Crystal & Space group & Method & Formation energy [eV/atom] \\
\hline
Ta4AlC3 & P63/mmc & r2SCAN+D3 & -0.6 \\